{"formula": "low-density amorphous InGaZnO4 (5.53 g/cm³)", "case": "Ga atom (with a share of the trapped electrons; neighbours O at 1.92, 1.92 and 1.96 Å; nearest metal Zn at 2.51 Å; 1.74 Å from the defect) at an O vacancy (charge 0; the missing O was bonded to 1 In, 2 Ga and 1 Zn; nearest metals Zn at 1.5 Å, Ga at 1.7 Å, Ga at 2.3 Å, In at 2.4 Å and Ga at 3.7 Å)", "xc": "HSE06 on r2SCAN geometries", "remark": "such values missed their lab check; a learned potential made the glass", "C_Q (e²qQ/h) of ⁷¹Ga [MHz]": 16.7, "η (EFG)": 0.29}